Simulation summary

| crystal | symmetry | system | functional | remark | result |
|---|---|---|---|---|---|
| 4H-SiC | P6$_3$mc | C-site vanadium, polytype 4H, site C(k), defect charge +3, V relaxed off-site (akin to interstitial + adjacent vacancy), defect density 1e20 cm^-3, scattering by free carriers excluded, direction-averaged | PBEsol (partly with r²SCAN force constants) + T-matrix and Boltzmann transport | the same calculation in r2SCAN missed its lab check on dopants that give free carriers; the defect's scattering is probably a little low; from a small supercell, whose images affect the defect strongly | lattice thermal conductivity at 200 K 211 W/(m K); lattice thermal conductivity at 400 K 98.0 W/(m K); lattice thermal conductivity at 600 K 69.8 W/(m K) |
| GeFBr + F⁺ + 2e⁻ channel in the electron ionization of gas-phase GeF$_2$Br | - | - | PBE0-D3(BJ)//ωB97X-D3(BJ) | not checked against measurements | thermochemical threshold energy at 0 K 20.52 eV |
| reaction Mo(N(CH3)2)4* → Mo(CH3NCH2)(N(CH3)2)3* + H* on Mo(110) | - | - | harmonic transition-state theory on optB88-vdW//rev-vdW-DF2 | the same calculation in rev-vdW-DF2 missed its lab check on barriers | log10 of the forward rate constant in s⁻¹ (200 °C) 9.4; log10 of the forward rate constant in s⁻¹ (300 °C) 10.0; log10 of the forward rate constant in s⁻¹ (400 °C) 10.5; log10 of the backward rate constant in s⁻¹ (300 °C, per site at unit coverages) -0.8; log10 of the reaction probability per collision from the gas (300 °C) 0.0 |
| theta-TaN | - | Ta-site Au | PBEsol | not checked against measurements | relaxation volume 3.4 Å³; slope of the formation energy with tensile biaxial strain in the (001) plane -202 meV/%; slope of the formation energy with tensile strain under uniaxial stress along [100] -71 meV/% |
| SiO$_2$/Si(001) interface (model 3) | - | Si dangling bond (backed by three Si, a model of the Pb1 centre) near the interface, located in Si, interface 1 at a distance of 1.1 Å | r2SCAN | one site in one model; one charge is only metastable; the same calculation in HSE06 failed its lab check | transition level above valence band of Si (+1/0) -0.14 eV; transition level above valence band of Si (0/-1) 0.83 eV |
| ordered Hf$_{0.5}$Zr$_{0.5}$O$_2$ | Pc | O-site C complexed with O-site C, polar orthorhombic phase, Hf and Zr in alternate (001) planes, charge 0, on the O site with 2 Hf at 2.12 to 2.24 Å and 2 Zr at 2.15 to 2.26 Å and the O site with 2 Hf at 2.13 to 2.25 Å and 2 Zr at 2.13 to 2.26 Å, atom: C with 1 C at 1.36 Å, 2 Zr at 2.19 to 2.23 Å and 2 Hf at 2.45 to 2.82 Å, part of the defect | r2SCAN | - | Bader charge of C (ground state) -1.04 e |
| antipolar o-HfO$_2$ (100) film (Pbca, freestanding, 4 cation layers thick) | - | indexed with a = 10.0 Å, b = 5.2 Å, c = 5.0 Å, no adsorbates | one-shot HSE06 on r²SCAN+rVV10 orbitals and geometries | not checked against measurements; it may have no barrier to the lower form; only metastable; the k-mesh can miss a band edge | electron affinity (from the bulk band edge, mean of both faces) 2.56 eV |
| (Mg, Zr)-codoped w-AlN with Mg on 16.7% and Zr on 16.7% of cation sites | - | fully relaxed, single Al$_{32}$Mg$_8$Zr$_8$N$_{48}$ SQS | HSE06 | not checked against measurements | lattice constant a 3.245 Å; lattice constant c 5.032 Å |
| amorphous InGaZnO$_4$ generated with a cooling rate of 3 K/ps | - | Ga atom (bonded to 4 O; 2.64 Å from the defect) at interstitial H (charge -1; as H on metal; nearest metals Ga at 1.6 Å, Zn at 1.8 Å, Zn at 2.5 Å, Ga at 2.6 Å and Zn at 2.7 Å) | HSE06 on r²SCAN geometries | such values missed their lab check; a learned potential made the glass; usually not the lowest form at this charge | quadrupole coupling C_Q of ⁷¹Ga 24.3 MHz |
| gas-phase dissociative ionization e⁻ + NEt3 → CH3CHN(CH2CH3)2⁺ + H + 2 e⁻ | - | parent molecule: triethylamine | CCSD(T)//ωB97X-D3(BJ) | - | thermochemical threshold energy at 0 K 8.69 eV |
| an isolated pair of neutral Cl and Cs atoms | - | lowest electronic state found, head-on collision, by centre-of-mass energy | scalar-relativistic CCSD(T) | not checked against measurements | distance of closest approach (at 1000 eV) 0.595 Å; distance of closest approach (at 3000 eV) 0.401 Å |
| the aqueous oxidation of the Si-Si bond of SiH2(SiH3)-SiH3 (a cluster model of silicon) by ClO⁻ | - | 3 further explicit waters, etchant at 1 mol/L, multistep oxidation | LC-ωPBE-D3(BJ)/SMD//B3LYP-D4 | this method missed its lab check | Gibbs energy barrier at 25 °C (largest rise from the reactants or any minimum reached first) 81.4 kJ/mol; log10 of the Eyring rate per bond in s⁻¹ (25 °C, 1 mol/L of etchant) -1.5 |
| Al-substituted polar orthorhombic Hf$_{0.5}$Zr$_{0.5}$O$_2$ with Al on 6.25% of cation sites, having compensating vacancies on 1.56% and uncompensated vacancies on 3.12% of its O sites | - | fully relaxed, single Hf$_{15}$Zr$_{15}$Al$_2$O$_{61}$ SQS | HSE06 on r²SCAN+rVV10 geometries | not checked against measurements | calculated band gap (counting any defect levels) 2.2 eV |
| N substituting for one Ru atom 0.8 Å beneath the stepped Ru(10-15) surface | - | structural relaxation displaces nitrogen from the site | r²SCAN+rVV10 on rescaled rev-vdW-DF2 geometries | the same calculation in rev-vdW-DF2 missed its lab check on pure metals; metastable, as a structure with a displaced host atom lies over 1 eV lower | substitution energy (N taken from gaseous NH3 minus 3/2 H2, Ru returned to solid Ru) 2.08 eV; segregation energy (from the like site 3.9 Å deep, negative if this site is favored) -1.71 eV |
| anatase TiO$_2$ with 1 O replaced by S in a supercell of 8 formula units | - | P1 space group, no applied stress | r²SCAN+rVV10 | not checked against measurements; functionals give different space groups | calculated band gap 1.9 eV |
| clean tungsten (110) surface | - | WCl5 adsorbed on a full inhibitor layer of acetic acid (bound by AcOH → C2H3O2* + ½ H2; 7.4 per nm²), less one molecule per cell,, lateral cell area: 1.48 nm² | transition-state theory on optB88-vdW//r²SCAN+rVV10 | not checked against measurements; each molecule is taken to wait as the bound ion; the adsorbed precursor is ionized, so this holds only at about one per cell; with estimated vibrations | Arrhenius activation energy of molecular desorption (400 °C) 1.29 eV; log10 of the rate constant of molecular desorption in s⁻¹ (250 °C) 4.5; log10 of the rate constant of molecular desorption in s⁻¹ (400 °C) 7.3; log10 of the rate constant of molecular desorption in s⁻¹ (550 °C) 9.0 |
| surface-bound CH$_3$NC(CH$_2$)NCH$_2$ on silicon-terminated NiSi$_2$(111) | - | - | rev-vdW-DF2 | - | shortest bond from adsorbate C to surface Si 1.95 Å; shortest bond from adsorbate N to surface Si 1.77 Å; longest C-N bond length within the adsorbate 1.45 Å; C-C bond length within the adsorbate 1.51 Å |
| diamond cubic Si | Fd-3m | Zn on a lattice site complexed with As on a lattice site, charge +1, spin 1, about C3v symmetry, nucleus: Si with 4 Si at 2.35 to 2.37 Å, 3.86 Å from the atom with the most spin, mean of 6 alike | HSE06 | the ground state is unsure; probably depends on the cell's size; the isotropic part lacks core polarization | isotropic ²⁹Si hyperfine coupling a -0.39 MHz; axial ²⁹Si hyperfine coupling b (A∥ = a + 2b) -2.28 MHz |
| amorphous In-Ga oxide (In:Ga = 3:1) | - | O atom (neighbours In at 2.07 Å (which has 6 O), In at 2.15 Å (6 O), In at 2.26 Å (6 O)), defect-free, quenched sample 2, 1 eV broadening, energy scale calibrated to ZnO's measured peak | r²SCAN with a full core hole | such values missed their lab check; a learned potential made the glass | onset of the O K-edge absorption (where the cross-section reaches 0.25 Mb) 531.11 eV; centroid of the O K-edge absorption (over 528 to 548 eV) 538.02 eV; peak energy of the O K-edge absorption (1st of 3 peaks) 533.0 eV; peak energy of the O K-edge absorption (2nd of 3 peaks) 537.6 eV; peak energy of the O K-edge absorption (3rd of 3 peaks) 544.4 eV |
| anatase TiO2 with 1 Nd for Ti and 1 Ta for Ti in 8 formula units | - | lowest arrangement found, stress-free, space group P1, the ideal anatase cell's axes a ≤ b | PBEsol | the same calculation in r2SCAN+rVV10 missed its lab check; the cell is polar, so this may be a frozen ferroelectric's response | soft-mode frequency along a 126 cm-1; soft-mode frequency along b 239 cm-1; soft-mode frequency along c 352 cm-1; soft-mode share of the ionic permittivity along a 0.14; soft-mode share of the ionic permittivity along b 0.14; soft-mode share of the ionic permittivity along c 0.13 |
| organosilicate glass (SiCOH) with one methyl group to each Si (modelled as Si22C22O33H66) | - | reaction Si-O + HBr → Si-Br + H-O of one molecule with one Si-O bond, at one 1.65 Å bond picked for a low product, with the attacked Si bonded to 3 O and 1 C, and the leaving O to 2 Si at an angle of 128° to the bond, at the transition state | r²SCAN+rVV10 | the glass is a bond-switching model | distance from the attacked Si to the leaving O 2.21 Å; distance from the attacked Si to the molecule's Br 2.49 Å; distance from the molecule's Br to the transferred H 2.14 Å; distance from the leaving O to the transferred H 0.99 Å |
| aqueous conversion of [In(C3H3O4)(H2O)5]²⁺ (octahedral, singlet, ligand bound by 1 carboxyl O, protonated at carboxyl O) to [In(C3H3O4)(H2O)4]²⁺ (octahedral, singlet, ligand bound by 2 carboxyl O, protonated at carboxyl O) | - | balanced by liquid water; ligand, in any protonation state: malonate | ωB97M-V/SMD//B3LYP-D4 with no outer waters | not checked against measurements | standard Gibbs energy change at 25 °C 10.3 kJ/mol |
| an adlayer of atomic Br on Si-terminated NbSi2(10-12) | - | 1.53 nm² cell | rev-vdW-DF2 | not checked against measurements; the surface itself rearranges | mean formation energy per adsorbate (6.5 per nm², against Br2(g)) -1.86 eV; mean formation energy per adsorbate (7.8 per nm², against Br2(g)) -1.72 eV; mean formation energy per adsorbate (9.1 per nm², against Br2(g)) -1.56 eV |
| reaction SnCl$_3$(g) + e⁻ → SnCl$_2$(g) + Cl⁻(g) | - | - | CCSD(T)//ωB97X-D3(BJ) | not checked against measurements | thermochemical threshold energy at 0 K -1.76 eV |
| the aqueous conversion of [Ce(C4H4O6)(H2O)6]²⁺ (square antiprismatic, singlet, ligand bound by 1 alcohol O and 1 carboxyl O, protonated at alcohol O and carboxyl O) to [Ce(C4H4O6)(H2O)7]²⁺ (tricapped trigonal prismatic, singlet, ligand bound by 1 alcohol O and 1 carboxyl O, protonated at alcohol O and carboxyl O) | - | balanced by liquid water; ligand, in any protonation state: L-tartrate | r²SCAN-D4/SMD//B3LYP-D4 with no outer waters | not checked against measurements | standard Gibbs energy change at 25 °C 7.2 kJ/mol |
| zinc-blende GeSi | F-43m | W on Si's site, ordered model, neutral, 2 unpaired electrons | r²SCAN + T-matrix | not checked against measurements; leaves out scattering by the defect's spin or reorientation; the real, disordered material conducts heat much less well | resonant phonon-scattering frequency 2.0 THz |
| near-interface N dangling bond back-bonded to three Ga for Si$_3$N$_4$ on polar GaN faces | - | 0.8 Å into the GaN from interface 2, the N face, (000-1), of GaN against Si3N4, total charge 0, reaction: N-H + H′2 → N-H′ + HH′ | r2SCAN | one path at one site in one model; an end point may not be fully relaxed; the path dips below its start; not checked against measurements | reaction energy (final less initial state) 0.00 eV |
| reaction of gaseous MoCl$_5$ with 13/4 SiH$_4$(g) to give solid MoSi$_2$, 5/4 SiCl$_4$(g) and 13/2 H$_2$(g) | - | - | r²SCAN+rVV10//rev-vdW-DF2 | this method missed its lab check, putting depositions too far uphill | electronic reaction energy -5.22 eV; reaction free energy with each gas at 1 bar (200 °C) -6.87 eV; reaction free energy with each gas at 1 bar (300 °C) -7.18 eV; reaction free energy with each gas at 1 bar (400 °C) -7.50 eV |
| gas-phase electron-impact dissociative ionization e + Se(OH)$_2$ → Se(OH)⁺ + OH + 2e | - | - | ωB97M-V//ωB97X-D3(BJ) | not checked against measurements | thermochemical threshold energy at 0 K 11.97 eV |
| alpha-GaN | - | vacant N site, charge 0, spin 1/2, about Cs symmetry, nucleus: Ga with 4 N at 1.94 to 1.96 Å, 6.05 Å from the atom with the most spin, mean of 2 alike | HSE06 | the isotropic part lacks core polarization | principal ⁶⁹Ga hyperfine value (smallest in size) 25.8 MHz; principal ⁶⁹Ga hyperfine value (middle in size) 26.0 MHz; principal ⁶⁹Ga hyperfine value (largest in size) 32.5 MHz |
| the aqueous reaction H3PO4 + Al(OH)2(NHAl(OH)2(H2O))(H2O) → P(O)(OH)2(OAl(OH)2(H2O)) + Al(OH)2(NH2)(H2O) | - | undissociated molecules at 1 mol/L in pure water, no explicit solvent | DLPNO-CCSD(T)/CBS//B3LYP-D4 plus ωB97M-V/SMD solvation | checked against only a few measurements | Gibbs energy of reaction at 25 °C -77.5 kJ/mol |
| amorphous SiO$_2$ sandwiched between TaN(001) electrodes with 4.0 additional O atoms/nm² | - | Ta atom (bonded to 6 N at 2.13 to 2.35 Å; 1.9 Å into the electrode from the electrode's outer plane) in a stack | r²SCAN ΔSCF | atoms' shifts narrowly missed their lab check; one small model of the interface | difference of the Ta 4f binding energy from that of gaseous TaF5 (the solid's counted from the Fermi level, and the gas's from the vacuum level) -12.09 eV; core-level Ta 4f binding-energy shift (relative to the mean line inside the electrode) -0.28 eV |